Simulation summary

formula, system, functional, remark, ⟨d(F–cation)⟩ for surface F bound to 1 cation [Å], average Bader charge of surface F bonded to 1 cation [e], average bond length of 2-fold coordinated surface F [Å], mean Bader charge qB of μ_2-F at the surface [e], average bond length of 3-fold coordinated surface O [Å], mean Bader charge qB of μ_3-O at the surface [e]
a free-standing (100) film of 8 cation layers cut from tetragonal (P42/nmc) HfO2, "indexed on a 3.6 × 3.6 × 5.2 Å cell, with 1 × (O replaced by 2 F) on each face per 37 Å² cell", r2SCAN+rVV10, not checked against measurements; it may have no barrier to the lower form; only metastable, 1.91, -0.69, 2.20, -0.78, 2.09, -1.29